With r²SCAN, we obtain for Ca2NiRhGa in Imm2, orthorhombic a calcium 3d density of states at the Fermi energy per eV per calcium atom of 0.25, a nickel 3d density of states at the Fermi energy per eV per nickel atom of 0.46, a rhodium 4d density of states at the Fermi energy per eV per rhodium atom of 0.43, a gallium 4s density of states at the Fermi energy per eV per gallium atom of 0.048 and a gallium 4p density of states at the Fermi energy per eV per gallium atom of 0.58.
With r²SCAN, we obtain for Hf2NiP in P21/m a real part ε_1 of the complex permittivity for 633 nm light of 2.6 and an ε_2 at 633 nm of 15.